## K₂NaBi [No. 194]
HSE results
calculated band gap: 0.4 eV

## chalcopyrite CdSiAs₂ [No. 122], shear strain of +4.5% between the [110] and [001] directions
HSE results
calculated band gap: 1.3 eV
lab value: unstrained CdSiAs2 (chalcopyrite, I-42d): band gap = 1.55 eV (298 K, direct)

## Ni₃Ga₂Al [No. 123]
HSE results
calculated band gap: 0.0 eV

## SrAuAg [No. 187]
optB88-vdW results
calculated band gap: 0.0 eV